Computed values

Pt2Ni5Ga2 (No. 12), (100) surface plane, film thickness 10.5 Å by HSE12s -> work function 4.48 eV
Ir2AuTe4 (Fd-3m) by DFT (r2SCAN) -> density of states within about 0.4 eV of the Fermi level 0.370 states/eV per atom
Ca2Pd3Zn (No. 166), neutral zinc vacancy, 24-atom host supercell by DFT (LDA) -> density of states within about 0.4 eV of the Fermi level 0.377 states/eV per atom
In4Al4N2As3P3 (No. 8) by DFT-PBEsol -> energy of mixing from In2Al2NAs3 and In2Al2NP3 in the Amm2 structure 6.057 meV/atom
Fe4Ge (No. 87), (110) surface plane, film thickness 13.1 Å by DFT-PBEsol -> density of states within about 0.2 eV of the Fermi level 0.796 states/eV per atom, spin polarisation near the Fermi level -13.65 %, largest spin moment on one atom 2.580 μB
Ba2ThCu2Se5 (C2/m), (010) surface, 4.2 Å film by DFT-PBEsol -> electron affinity 2.70 eV
HfVSn2O8 (No. 71) by HISS -> calculated band gap 4.07 eV
cubic titanium carbide by hybrid DFT (HSE06) -> density of states within about 0.4 eV of the Fermi level 0.089 states/eV per atom
Pd2AuBi4 (No. 166), (10-11) surface plane, film thickness 3.9 Å by DFT (LDA) (remark: doubtful: it includes the strain energy of another functional's geometry) -> surface energy 0.61 J/m2
ordered LaPdAl0.5Ga1.5Ge (No. 5) by vdW-DF-C09 (remark: doubtful: it includes the strain energy of another functional's geometry) -> energy of mixing from LaPdGa2Ge and LaPdAl2Ge in the Imm2 structure 6.551 meV/atom
LaAuN (P4/nmm) by DFT (LDA) -> density of states within about 0.4 eV of the Fermi level 0.343 states/eV per atom
Ca2In3 (No. 43) by r2SCAN+rVV10+SOC (remark: doubtful: it includes the strain energy of another functional's geometry) -> formation energy -0.53 eV/atom